{"compound": "a-GaZnO (Ga:Zn = 1:2)", "system": "Zn atom (bonded to 5 O; 3.64 Å from the defect) at an O vacancy holding one H (charge -1; as H on metal; the missing O was bonded to 1 Ga and 3 Zn; nearest metals Zn at 1.7 Å, Ga at 1.9 Å, Zn at 1.9 Å, Zn at 2.0 Å and Zn at 3.5 Å)", "method": "HSE06 on r2SCAN geometries", "remark": "such values missed their lab check; a learned potential made the glass; it may ionize in a larger cell; metals trap two of the electrons, and in HSE06 such forms are almost never as stable as charge +1", "nuclear quadrupole coupling constant C_Q of ⁶⁷Zn [MHz]": 16.6}
{"compound": "amorphous oxide with a metal composition of In:Ga:Zn = 1:3:6", "system": "Zn atom (bonded to 4 O; 2.85 Å from the defect) at interstitial H (charge +1; as a hydroxyl; nearest metals Zn at 2.4 Å, Zn at 2.4 Å, Zn at 2.6 Å, Ga at 2.8 Å and Zn at 2.8 Å)", "method": "HSE06 on r2SCAN geometries", "remark": "such values missed their lab check; a learned potential made the glass; includes a lasting rearrangement of the glass; the sign means little, as η is near 1", "nuclear quadrupole coupling constant C_Q of ⁶⁷Zn [MHz]": -31.5}
{"compound": "amorphous In-Zn oxide (In:Zn = 1:2)", "system": "Zn atom (bonded to 4 O; 2.97 Å from the defect) at interstitial H (charge -1; as H on metal; nearest metals Zn at 1.8 Å, In at 2.0 Å, Zn at 2.8 Å, Zn at 3.0 Å and In at 3.0 Å)", "method": "HSE06 on r2SCAN geometries", "remark": "such values missed their lab check; a learned potential made the glass; usually not the lowest form at this charge", "nuclear quadrupole coupling constant C_Q of ⁶⁷Zn [MHz]": 45.6}
{"compound": "a-GaZnO (Ga:Zn = 1:5)", "system": "Zn atom (bonded to 4 O; 2.71 Å from the defect) (the higher in coupling of 2 such) at an O vacancy (charge +2; the missing O was bonded to 1 Ga and 2 Zn; nearest metals Ga at 2.4 Å, Zn at 2.7 Å, Zn at 2.7 Å, Zn at 2.7 Å and Zn at 2.8 Å)", "method": "HSE06 on r2SCAN geometries", "remark": "such values missed their lab check; a learned potential made the glass", "nuclear quadrupole coupling constant C_Q of ⁶⁷Zn [MHz]": 26.2}
{"compound": "amorphous In-Zn oxide (In:Zn = 1:5)", "system": "Zn atom (bonded to 4 O; 2.98 Å from the defect) at interstitial H (charge +1; as a hydroxyl; nearest metals Zn at 2.3 Å, Zn at 2.4 Å, Zn at 2.6 Å, Zn at 2.7 Å and Zn at 2.8 Å)", "method": "LAK on r2SCAN geometries", "remark": "such values missed their lab check; a learned potential made the glass; includes a lasting rearrangement of the glass; the sign means little, as η is near 1", "nuclear quadrupole coupling constant C_Q of ⁶⁷Zn [MHz]": -15.5}
{"compound": "a-InZnO (In:Zn = 1:1)", "system": "Zn atom (bonded to 4 O; 3.84 Å from the defect) at an O vacancy holding one H (charge +1; as H on metal; the missing O was bonded to 1 In and 2 Zn; nearest metals Zn at 1.7 Å, Zn at 1.9 Å, In at 2.2 Å, Zn at 3.3 Å and Zn at 3.5 Å)", "method": "r²SCAN", "remark": "such values missed their lab check; a learned potential made the glass", "nuclear quadrupole coupling constant C_Q of ⁶⁷Zn [MHz]": 23.9, "quadrupolar asymmetry parameter η_Q": 0.31}
{"compound": "a-GaZnO (Ga:Zn = 1:1)", "system": "Zn atom (bonded to 4 O; 2.39 Å from the defect) at interstitial H (charge +1; as a hydroxyl; nearest metals Zn at 2.4 Å, Ga at 2.4 Å, Zn at 2.4 Å, Ga at 2.6 Å and Zn at 3.0 Å)", "method": "LAK on r2SCAN geometries", "remark": "such values missed their lab check; a learned potential made the glass; the sign means little, as η is near 1", "nuclear quadrupole coupling constant C_Q of ⁶⁷Zn [MHz]": -21.8}
{"compound": "a-InZnO (In:Zn = 1:3)", "system": "Zn atom (neighbours O at 1.97, 2.00 and 2.09 Å; H at 1.67 Å; nearest metal Zn at 2.88 Å; 1.67 Å from the defect) at an O vacancy with one H 2.2 Å away (charge -1; as H on metal; the missing O was bonded to 1 In and 3 Zn; the metals nearest to the vacant site are Zn at 1.6 Å, In at 1.9 Å, Zn at 2.1 Å, Zn at 2.2 Å and Zn at 3.2 Å)", "method": "r²SCAN", "remark": "such values missed their lab check; a learned potential made the glass; the structure isn't a minimum in HSE06; it may ionize in a larger cell; metals trap two of the electrons, and in HSE06 such forms are almost never as stable as charge +1", "nuclear quadrupole coupling constant C_Q of ⁶⁷Zn [MHz]": 21.9, "quadrupolar asymmetry parameter η_Q": 0.72}
{"compound": "a-InZnO (In:Zn = 2:1)", "system": "Zn atom (bonded to 4 O; 3.85 Å from the defect) at an O vacancy (charge 0; the missing O was bonded to 3 In; nearest metals In at 1.7 Å, In at 2.1 Å, In at 3.4 Å, In at 3.6 Å and In at 3.8 Å)", "method": "LAK on r2SCAN geometries", "remark": "such values missed their lab check; a learned potential made the glass; it may ionize in a larger cell", "nuclear quadrupole coupling constant C_Q of ⁶⁷Zn [MHz]": 23.9}
{"compound": "amorphous oxide with a metal composition of In:Ga:Zn = 2:1:3", "system": "Zn atom (bonded to 4 O; 3.93 Å from the defect) at an O vacancy holding two H (charge 0; as two H on metals; the missing O was bonded to 1 Ga and 3 Zn; nearest metals Zn at 1.9 Å, Zn at 2.0 Å, Zn at 2.5 Å, Ga at 3.2 Å and Zn at 3.3 Å)", "method": "HSE06 on r2SCAN geometries", "remark": "such values missed their lab check; a learned potential made the glass", "nuclear quadrupole coupling constant C_Q of ⁶⁷Zn [MHz]": 31.4}